| crystal | functional | remark | result |
|---|---|---|---|
| amorphous Zr₅₃Nb₁₄Al₈B₂₅ | r²SCAN | a learned potential made the glass | density (d) 6.205 g/cm3; mean number of nearest neighbours 11.5; mean bond distance 2.908 Å; formation energy E_f -0.195 eV/atom |
| amorphous W₇₁Ti₁₆Pd₁₃ | r²SCAN | a learned potential made the glass | density (d) 15.48 g/cm3; mean number of nearest neighbours 12.7; mean bond distance 2.871 Å; formation energy E_f 0.262 eV/atom |
| amorphous 82.4ZnO·7In₂O₃·10.7SiO₂ | r²SCAN | a learned potential made the glass | static dielectric constant 11.6 |
| amorphous B50Al36Ca14 oxynitride with 50% N | r2SCAN with HSE06's shift | a learned potential made the glass | calculated Tauc optical gap 4.70 eV; optical constant n at 633 nm 1.796 |
| amorphous 69.5SiO₂·19.8B₂O₃·10.8TiO₂ | r2SCAN with HSE06's shift | a learned potential made the glass | optical constant n at 633 nm 1.517 |
| amorphous Si₀.₇₄B₀.₁₉Al₀.₀₇O₁.₇₃₃N₀.₀₉₁ | r2SCAN with HSE06's shift | a learned potential made the glass | calculated Tauc optical gap 7.00 eV; optical constant n at 633 nm 1.489 |
| amorphous Sb44Ge17S39 | r2SCAN with HSE06's shift | a learned potential made the glass | optical constant n at 1550 nm 4.039 |
| amorphous Ge₂₄Sb₈Te₆₈ | r2SCAN with HSE06's shift | a learned potential made the glass | optical constant n at 1550 nm 4.548 |